Relaxed structures from a DFT study of a free-standing 1.48 nm thick (11-20) film of Pd2Al3 (P-3m1); 7 atomic layers

They can include metastable forms, forms that only their symmetry keeps from distorting, and reference structures, such as a clean host or a free molecule. Many lattices were held, and may come from another functional.

A film (21 Al and 14 Pd atoms), relaxed in PBEsol:
35
Lattice="5.1589 0 0 0 7.3065 0 0 0 27.7" pbc="T T F"
Al 0 0 7.521
Pd 0.785 2.418 7.619
Al 3.336 2.507 7.613
Al 1.823 4.799 7.613
Pd 4.374 4.889 7.619
Al 1.823 1.218 9.615
Al 0 3.653 9.644
Al 3.336 6.088 9.615
Pd 4.341 1.196 9.693
Pd 0.818 6.111 9.693
Pd 0.805 2.438 11.747
Al 3.323 2.438 11.745
Al 1.836 4.868 11.745
Pd 4.354 4.868 11.747
Al 0 0 11.762
Al 1.831 1.224 13.85
Pd 4.355 1.226 13.85
Al 0 3.653 13.85
Pd 0.804 6.081 13.85
Al 3.328 6.083 13.85
Al 0 0 15.938
Pd 0.805 2.438 15.953
Al 3.323 2.438 15.955
Al 1.836 4.868 15.955
Pd 4.354 4.868 15.953
Pd 4.341 1.196 18.007
Pd 0.818 6.111 18.007
Al 1.823 1.218 18.085
Al 0 3.653 18.056
Al 3.336 6.088 18.085
Pd 0.785 2.418 20.081
Al 3.336 2.507 20.087
Al 1.823 4.799 20.087
Pd 4.374 4.889 20.081
Al 0 0 20.179

A film (21 Al and 14 Pd atoms), relaxed in r2SCAN:
35
Lattice="5.1589 0 0 0 7.3065 0 0 0 27.7" pbc="T T F"
Al 0 0 7.504
Pd 0.79 2.415 7.59
Al 3.339 2.506 7.586
Al 1.82 4.801 7.586
Pd 4.369 4.892 7.59
Al 1.82 1.221 9.599
Al 0 3.653 9.623
Al 3.339 6.085 9.599
Pd 4.333 1.198 9.68
Pd 0.826 6.109 9.68
Pd 0.814 2.439 11.737
Al 3.326 2.437 11.745
Al 1.833 4.87 11.745
Pd 4.345 4.868 11.737
Al 0 0 11.756
Al 1.828 1.226 13.85
Pd 4.348 1.224 13.85
Al 0 3.653 13.85
Pd 0.811 6.082 13.85
Al 3.331 6.081 13.85
Al 0 0 15.944
Pd 0.814 2.439 15.963
Al 3.326 2.437 15.955
Al 1.833 4.87 15.955
Pd 4.345 4.868 15.963
Pd 4.333 1.198 18.02
Pd 0.826 6.109 18.02
Al 1.82 1.221 18.101
Al 0 3.653 18.077
Al 3.339 6.085 18.101
Pd 0.79 2.415 20.11
Al 3.339 2.506 20.114
Al 1.82 4.801 20.114
Pd 4.369 4.892 20.11
Al 0 0 20.196
